the Ruddlesden-Popper phase Ca<sub>3</sub>Hf<sub>2</sub>O<sub>7</sub> ((001) film at +2% biaxial strain, space group Cmc21, the ideal Ruddlesden-Popper cell's axes a ≤ b, single domain at 0 K and fixed strain) was studied in r2SCAN+rVV10 with PBEsol's Born charges and ε∞ (remark: not checked against measurements), where its effective dielectric constant perpendicular to the film plane over a ±1 MV/cm field range equals 17.1, its change in out-of-plane polarization from 0 to 1 MV/cm equals 1.43 μC/cm2 and its electrostatic energy density stored at 1 MV/cm along the film normal equals 0.71 J/cm³. A C atom (in C6H14NSi; bonded to H, N and 2 C; one of 2 alike) of reacted SiH3(NiPr2) (split into C6H14NSi (on Ru) and 3 × H (on Ru)) on Ru(0001) (clean surface) (surface coverage 0.99 nm⁻²) was studied in PBEsol ΔSCF on r2SCAN+rVV10 geometries (remark: its lab check passed, but had no case like this; other products may be lower; the hole is probably overscreened in this small cell; a charge-transfer final state, so the main line may lie higher), where its C 1s BE (vs. E<sub>F</sub>, one-point calibration to experiment) equals 285.83 eV. Within HSE06, the point defect Ga<sub>N</sub> in GaN (charge 0, spin 1, about C3v symmetry, nucleus: Ga with 3 N at 1.96 to 1.97 Å and 1 Ga at 2.22 Å, 2.22 Å from the atom with the most spin) is found to have a ⁶⁹Ga quadrupole coupling constant of -24.0 MHz, an EFG asymmetry parameter η of 0.00, a Voronoi spin population of the atom of 0.006 electrons, a N<sub>s</sub>↑ − N<sub>s</sub>↓ in the atom's PAW sphere of -0.008 electrons, a net p-electron spin within the atom's projector augmented-wave sphere of -0.010 electrons and a d-projected spin magnetization within the atom's PAW sphere of 0.008 electrons. CH<sub>2</sub>NH surface species on a RuAl(100) slab with aluminum termination was studied in detailed balance with unit sticking on optB88-vdW//rev-vdW-DF2 (remark: the same calculation in rev-vdW-DF2 missed its lab check on binding energies), where its log₁₀ of the desorption rate coefficient in s⁻¹ at 200 °C equals -1.2, its log₁₀ of the desorption rate coefficient in s⁻¹ at 300 °C equals 2.1 and its log₁₀ of the desorption rate coefficient in s⁻¹ at 400 °C equals 4.4. Hf on Al's site next to interstitial H in α-Al2O3 (R-3c) (charge 0, C3 symmetry, local vibrational mode: the highest of 2, mainly a stretch of Hf-H) was studied in PBEsol at r2SCAN's lattice, where its ω<sub>harm</sub> equals 2303 1/cm. Ethanol adsorbed on a-SiO<sub>2</sub> slab with 4.1 surface OH per nm² (in-plane cell area 1.45 nm²) was studied in transition-state theory on HSE06-D3(BJ)//r2SCAN+rVV10 (remark: not checked against measurements; one patch of a glass that a learned potential made; the slab has a lower form), where its k<sub>B</sub> T² d ln k<sub>des</sub>/dT for molecular desorption at 250 °C equals 0.91 eV, its log10 of the molecular desorption rate constant in s⁻¹ at 150 °C equals 6.1, its log10 of the molecular desorption rate constant in s⁻¹ at 250 °C equals 8.2, its log10 of the molecular desorption rate constant in s⁻¹ at 350 °C equals 9.6 and its log10 of the molecular desorption rate constant in s⁻¹ at 450 °C equals 10.6. Within HSE06, the point defect In<sub>Sn</sub> in cassiterite (SnO<sub>2</sub>) (charge-state-specific ground-state geometry) (remark: not checked against measurements) is found to have a relaxation volume in charge state 0 of 5.7 Å³. The reaction Hthd → thd* + H* (by O-H scission; Hthd = 2,2,6,6-tetramethyl-3,5-heptanedione (enol)) on bare Mo(110) slab (in-plane cell area 1.54 nm²) was studied in RPBE//r2SCAN+rVV10 (remark: not checked against measurements), where its reaction energy with the products still adsorbed, referenced to the separated reactants equals -1.18 eV. Within ωB97M-V//ωB97X-D3(BJ), the unimolecular decomposition of the free TaF<sub>3</sub>(NH<sub>2</sub>) cation to F + TaF<sub>2</sub>(NH<sub>2</sub>)⁺ (remark: not checked against measurements) is found to have a 0 K dissociation energy of 6.13 eV. Within optB88-vdW//r2SCAN+rVV10, the reaction Mo(CO)6 → Mo(CO)5* + CO at a full inhibitor layer of benzotriazole (bound by benzotriazole + NH2* → C6H4N3* + NH3; 3.4 per nm²), less one molecule per cell, on amorphous Si<sub>3</sub>N<sub>4</sub> surface with 4.3 NH<sub>2</sub> nm⁻² and 4.3 NH nm⁻² (in-plane cell area 1.16 nm²) (remark: not checked against measurements; its edge-sharing tetrahedra may be unusually reactive; one patch of a glass that a learned potential made; the slab has a lower form) is found to have a transition-state energy relative to the separated reactants of 0.61 eV, an E<sub>TS</sub> − E<sub>IS</sub>, with the adsorbed state as initial state (IS) of 1.50 eV, a shift of the transition-state energy by the inhibitor, inhibited less uninhibited surface, each at its best site of 0.18 eV, a reaction energy with the products still adsorbed, referenced to the separated reactants of 0.32 eV and an E(separated products) − E(separated reactants) of 0.03 eV. An O atom (neighbours Ga at 1.82 Å (which has 4 O), Ga at 1.96 Å (5 O), In at 2.09 Å (5 O)) in amorphous 4:2:3 indium-gallium-zinc oxide (pristine structure from quench run 5) was studied in HSE06 ΔSCF on r2SCAN geometries (remark: not checked against measurements; a learned potential made the glass), where its E<sub>B</sub>(O 1s) − ⟨E<sub>B</sub>(O 1s, defect-free film)⟩ equals 0.22 eV. The etch step (*Si)2(*SiCl)SiCl + HCl(g) → (*Si)2SiCl2 + *SiHCl (HCl breaking the Si-Si dimer bond; biaxially strained by +2%) on Si(100)-(2×1):Cl with one Cl per dimer atom (A<sub>cell</sub> = 1.23 nm²) was studied in r2SCAN+rVV10 (remark: this method missed its lab check on barriers; a lower path may exist), where its E(TS) − E(adsorbed reactants) equals 1.58 eV, its transition-state energy relative to the separated reactants equals 1.43 eV, its reverse barrier equals 1.76 eV and its effective activation energy E<sub>a</sub>,eff (greatest rise from any state to any later state) equals 1.58 eV. Within PBEsol, the Σ29 (423)[11-2] symmetric tilt grain boundary in fluorite NiSi2 (remark: not checked against measurements) is found to have a work of separation into two free surfaces of 1.81 J m-2. Within r2SCAN, the vacancy-mediated Cu self-diffusion jump in AlCu (C2/m) (2.54 Å hop from Wyckoff site 2a to the Wyckoff 4i site of Cu with shortest bond 2.49 Å (to Al), jump vector (0.11, 0, -0.23) in fractional coordinates, cell angle β = 125°) (remark: not checked against measurements) is found to have a migration energy E<sub>m</sub> of 1.22 eV and a migration energy of the reverse jump, E<sub>m</sub>,rev of 0.88 eV. Within r2SCAN, one B atom captured by the Al monovacancy in AlTi<sub>2</sub>C (P6<sub>3</sub>/mmc) (4 Al and 4 Ti around the boron atom) (remark: rough, from a coarse k-mesh) is found to have an Ω<sub>rel</sub> of -8.4 Å³. the step in which adsorbed RhCl(CO)<sub>2</sub> and adsorbed B react to give adsorbed Rh(CO)<sub>2</sub> and adsorbed BCl on Rh(111) was studied in r2SCAN+rVV10//rev-vdW-DF2 (remark: the same calculation in rev-vdW-DF2 missed its lab check; the slab's lower magnetic state isn't used), where its E<sub>TS</sub> − E<sub>IS</sub>, with the reactants adsorbed separately as the initial state equals 0.54 eV. Within rev-vdW-DF2, substitutional Hf at the Ni site 4.2 Å below the Al/Ni-terminated NiAl(110) surface is found to have a z(Hf) − z(top atoms of clean surface) of -3.98 Å, an off-site relaxation distance of hafnium of 0.18 Å, a d<sub>min</sub>(Hf–Al) of 2.66 Å, a d<sub>min</sub>(Hf–Ni) of 2.70 Å, an AIM atomic charge q_Hf of 0.72 e and a maximum atomic displacement d<sub>max</sub> in the host of 0.38 Å. gaseous GeBr2⁻ (doublet, anion of: dibromogermylene) was studied in ωB97X-D3(BJ), where its Ge–Br distance (center to ligand) equals 2.466 Å and its Br–Ge–Br angle equals 98 degrees. A Sn atom (in C6H18N3Sn; bonded to 3 N, and to Ge of the surface) of reacted Sn(NMe2)4 (split into C6H18N3Sn (on Ge) and C2H6N (on Si)) on H-terminated Si<sub>0.5</sub>Ge<sub>0.5</sub>(100)-(2×1) (one H per dimer atom) (surface coverage 0.82 nm⁻²) was studied in r2SCAN ΔSCF on r2SCAN+rVV10 geometries (remark: its lab check passed, but had no case like this; one random arrangement of the alloy; its calibration, in a metal, may not carry over; other products may be lower), where its BE(Sn 3d5/2) relative to E<sub>vac</sub> of the surface prior to adsorption (single-line experimental calibration) equals 490.35 eV. A Zn atom (bonded to 4 O at 1.89 to 2.27 Å) in InGaZnO<sub>4</sub> in a low-density amorphous state at 5.24 g/cm³ (pristine structure from quench run 7) was studied in HSE06 on r2SCAN geometries (remark: such values missed their lab check; a learned potential made the glass), where its ⁶⁷Zn NMR quadrupolar coupling parameter C_Q equals 36.7 MHz. Within r2SCAN ΔSCF on r2SCAN+rVV10 geometries, an O atom (in C8H21HfN2O; bonded to H and Hf, and to Hf of the surface; donating an H bond to O) of the adsorbed product of the step O-Hf(NEt2)3* + H2O → O-Hf(NEt2)2(OH)* + HNEt2 (earlier: Hf(NEt2)4 binds at O-H and loses NEt2 as HNEt2) on monoclinic HfO<sub>2</sub>(-111) hydroxylated to 2.3 bridged and 2.3 terminal OH groups/nm² (surface coverage 0.76 nm⁻²) (remark: its lab check passed, but had no case like this; the product may have lower forms) is found to have a BE(O 1s) relative to E<sub>vac</sub> of the surface prior to adsorption (single-line experimental calibration) of 536.70 eV, an O 1s binding energy shift relative to the substrate peak of 1.50 eV, an O 1s BE shift from the substrate line (initial-state part only) of 0.52 eV and a final-state term of ΔE<sub>B</sub>(O 1s) relative to the substrate peak of 0.98 eV. Within B2GP-PLYP-D3(BJ)//ωB97X-D3(BJ), the electron-induced heterolytic cleavage GeBrI<sub>3</sub> → GeI<sub>3</sub>⁺ + Br⁻ in the gas phase (remark: not checked against measurements) is found to have an E<sub>th</sub> (thermochemical, 0 K) of 7.22 eV. The reaction Ru(tmm)(CO)3 → Ru(tmm)(CO)2* + CO* (Ru(tmm)(CO)3 = tricarbonyl(trimethylenemethane)ruthenium) on bare Ir(111) slab (1.02 nm² supercell, gas pressure 10 Pa) was studied in transition-state theory on optB88-vdW//r2SCAN+rVV10 (remark: r2SCAN+rVV10 missed its lab check on sticking probabilities; the adsorbed molecule has a nearly broken bond), where its log10(k/s⁻¹) from the adsorbed state at 250 °C equals 6.5. The Al-Si complex formed by replacing two Cu atoms with one Al and one Si in Cu (Fm-3m) (4.40 Å pair in a 108-site cell, parent sites 4.37 Å apart, 2 host atoms common to both first shells) was studied in RPBE on rescaled r2SCAN geometries (remark: the same calculation in r2SCAN missed its lab check on indium's pairs in Cu and Ag; may not be converged with the k-mesh), where its binding energy E<sub>b</sub> (positive values indicate an attractive interaction) equals 0.006 eV.